DFT results

hexagonal La<sub>2</sub>O<sub>3</sub> (No. 164), Zn substituting for La (Zn<sub>La</sub>), charge 0, spin 1/2, about Cs symmetry, nucleus: La with 7 O at 2.34 to 2.79 Å, 2.75 Å from the atom with the most spin, mean of 2 alike; r2SCAN on HSE06 geometries (remark: a lower, rearranged state exists; the isotropic part lacks core polarization); isotropic HFCC for lanthanum-139: -17.3 MHz; anisotropic ¹³⁹La hyperfine coupling constant b (A∥ = a + 2b): -1.06 MHz